Simulation summary

| crystal | symmetry | theory | result |
|---|---|---|---|
| tetragonal Cu$_{2}$CmO$_{4}$ | I4$_{1}$/a | r²SCAN | magnitude of the Cm spin magnetic moment with spin-orbit coupling 6.25 μB |
| orthorhombic silver manganese tantalum sulfide AgMnTaS$_{4}$ | Imma | r²SCAN | unsigned on-site spin magnetic moment (Mn, w/ SOC) 4.13 μB |